First-principles data

| crystal | method | result |
|---|---|---|
| oxygen adsorbed on +2%-strained Ni(111) with a subsurface Zn layer | the mean of r2SCAN and BEEF-vdW | energy of adsorption of oxygen at 1/4 ML surface coverage -2.41 eV; differential E$_{ad}$ of O (θ from 1/4 to 1/2 ML) -1.50 eV; differential O adsorption energy from 1/2 to 1 ML 0.0763 eV; work-function change Δφ at 1/4 monolayer 0.66 eV; ω$_⊥$ of adsorbed O at θ = 1/4 ML 491 cm⁻¹; energy change on swapping the surface and subsurface layers under oxygen 0.074 eV/atom |
| oxygen on a monolayer of Ru on Pd on Ru(0001) at +2% strain | the mean of r2SCAN and BEEF-vdW | energy of adsorption of oxygen at 1/4 ML surface coverage -3.29 eV; differential E$_{ad}$ of O (θ from 1/4 to 1/2 ML) -2.81 eV; differential O adsorption energy from 1/2 to 1 ML -2.13 eV; work-function change Δφ at 1/4 monolayer 0.04 eV; ω$_⊥$ of adsorbed O at θ = 1/4 ML 435 cm⁻¹; energy change on swapping the surface and subsurface layers under oxygen 0.057 eV/atom |
| O$_{ads}$ on Os/Ru(0001) capped with one monolayer of Ti | PET-MAD (a learned potential) | energy of adsorption of oxygen at 1/4 ML surface coverage -6.17 eV; differential E$_{ad}$ of O (θ from 1/4 to 1/2 ML) -6.08 eV; differential O adsorption energy from 1/2 to 1 ML -5.53 eV; ω$_⊥$ of adsorbed O at θ = 1/4 ML 547 cm⁻¹ |
| B dopant occupying Si site 2 in plane 1 of an amorphous Co$_{0.50}$Si$_{0.50}$ contact to Si (3 Co and 4 Si nearest neighbors, sample 1) | HSE06 (our DFT code, unrelaxed) | segregation energy ΔE$_{seg}$ vs. bulk -0.493 eV; electron SBH shift 0.0594 eV |
| C hopping along O-Si⁴⁺-O in amorphous SiO2 with an oxygen vacancy (around 63: Si-O-Si 127° and 147°) | PET-MAD (a learned potential) | E$_{final}$ − E$_{initial}$ for the jump -1.38 eV; migration barrier E$_m$ 1.38 eV |
| sample 1 of the contact of amorphous Pt$_{0.50}$Si$_{0.50}$ on silicon with Si replaced by In at plane 4, site 1 (4 Si neighbours) | r2SCAN (VASP, relaxed, k points: 6, spin orbit: False) | segregation energy ΔE$_{seg}$ vs. bulk -0.289 eV; electron SBH shift -0.151 eV; extra volume due to the impurity atom 10.6 Å³ |
| substitutional Sb on Si site 6 (4 Ti, 1 Ge and 1 Si neighbors) in the amorphous Ti$_{0.50}$(Si,Ge)0.50 contact layer on Si$_{0.5}$Ge$_{0.5}$ (sample 12) | r2SCAN (VASP, relaxed) | segregation energy ΔE$_{seg}$ vs. bulk -0.797 eV; electron SBH shift 0.0188 eV; extra volume due to the impurity atom 10.5 Å³ |
| a Σ5(310) grain boundary in Mo with C in hole 1 and O in hole 2 and C for its roomy atom | r2SCAN (CP2K, on a learned potential's structure, mesh ang: 28, transmission mesh ang: 130) | grain boundary specific resistivity 2.353 fΩ m² |
| Σ11(113) grain boundary in copper with sulfur replacing the host atom at the most spacious site | PET-MAD (a learned potential) | E$_{seg}$ per defect 0.143 eV; specific grain-boundary energy 0.56 J m-2; excess volume per unit grain boundary area 1.60 angstrom |
| oxygen adsorbed on a single atomic layer of rhenium on molybdenum (110) | PET-MAD (a learned potential) | energy of adsorption of oxygen at 1/4 ML surface coverage -4.15 eV; differential E$_{ad}$ of O (θ from 1/4 to 1/2 ML) -4.11 eV; differential O adsorption energy from 1/2 to 1 ML -3.53 eV; ω$_⊥$ of adsorbed O at θ = 1/4 ML 480 cm⁻¹ |
| Σ9(221) grain boundary in Mo, second form, with its tight atom taken out | PET-MAD (a learned potential) | E$_{seg}$ per defect -2.79 eV; specific grain-boundary energy 2.01 J m-2; excess volume per unit grain boundary area 0.201 angstrom |
| arsenic diffusion via Si⁰–Si²⁺–O at the -5.0% strained Si(110)/SiO$_2$ interface (model A, entry 40, d(Si–Si) = 2.33 Å, ∠Si–O–Si = 145°) | PET-MAD (a learned potential) | E$_{final}$ − E$_{initial}$ for the jump -0.925 eV; migration barrier E$_m$ 0.477 eV |
| O–Si(IV)–O migration pathway of sodium at the interface between Si(001) and SiO$_2$ for charge state +1 (structure B strained by -1.5%, around site 15, Si–O–Si bridges of 143° and 135°) | HSE06 (CP2K, on relaxed structures) | formation energy E$_f$ with respect to the atom in crystalline silicon and a host of the same charge -3.59 eV; E$_{final}$ − E$_{initial}$ for the jump -1.18 eV |
| P dopant occupying Si site 2 in plane 2 of an amorphous Ti$_{0.50}$Si$_{0.50}$ contact to Si (2 Ti and 3 Si nearest neighbors, sample 14) | a tunnelling model on HSE06 with spin–orbit coupling | log₁₀[ρ$_c$/(Ω cm²)] -9.21 |
| +2%-strained Li(1 ML)/Au(111) surface with adsorbed oxygen | r2SCAN (VASP) | energy of adsorption of oxygen at 1/4 ML surface coverage -4.64 eV; differential E$_{ad}$ of O (θ from 1/4 to 1/2 ML) -3.50 eV; differential O adsorption energy from 1/2 to 1 ML 0.359 eV; work-function change Δφ at 1/4 monolayer 0.0089 eV; ω$_⊥$ of adsorbed O at θ = 1/4 ML 186 cm⁻¹ |
| oxygen on a monolayer of Pd on Co on Pd(111) | PET-MAD (a learned potential) | energy of adsorption of oxygen at 1/4 ML surface coverage -1.83 eV; differential E$_{ad}$ of O (θ from 1/4 to 1/2 ML) -1.33 eV; differential O adsorption energy from 1/2 to 1 ML -0.0613 eV; ω$_⊥$ of adsorbed O at θ = 1/4 ML 451 cm⁻¹ |